Q: What does harmonic transition-state theory on RPBE//rev-vdW-DF2 give for the surface reaction H2O_ads → OH_ads + H_ads on Mo(110) with 12.5 × 10¹⁴ cm⁻² of preadsorbed CO (1.12 nm² cell)?
A: The lg(k_rev/s⁻¹) at 300 °C, site-normalised, unit coverages is 1.6.